DFT results

r²SCAN+rVV10 shifted to the HSE06 gap gives Cs4PtAs2 [R-3m] a coefficient of direct absorption for 589 nm light of 25 per μm.